Calculated properties

A surface F atom (bonded to Si of the adsorbate; 1.9 Å below the adsorbate-free surface's top heavy atom) beside reacted Si2Cl6 (split into Cl5FSi2 (with F from the slab, on Hf) and Cl (on Hf)) on amorphous HfO2 surface at a coverage of 6.7 F atoms per nm² (surface coverage 0.84 nm⁻²) was studied in r2SCAN on r2SCAN+rVV10 geometries (remark: one small patch, and a learned potential made the glass; the surface is metastable, as it has a lower form; other products may be lower), where its Bader charge on F in the ground state equals -0.87 e and its Bader charge on F in the core-hole state, including the charge of the hole equals -0.07 e.
An F atom (in C5H3F6O2; bonded to C; one of 6 alike) of reacted hexafluoroacetylacetone (enol) (turned into C5H3F6O2 (with H from the slab, on Si)) on Si(110) surface with each outermost Si atom capped by one H atom (surface coverage 0.80 nm⁻²) was studied in r2SCAN on r2SCAN+rVV10 geometries (remark: other products may be lower), where its Bader charge on F in the ground state equals -0.66 e, its Bader charge on F in the core-hole state, including the charge of the hole equals 0.07 e, its core-hole-induced increase in the adsorbate's Bader electron count (overestimates CT) equals 0.07 and its range of initial-state F 1s core-level shifts among like atoms (max − min) equals 0.25 eV.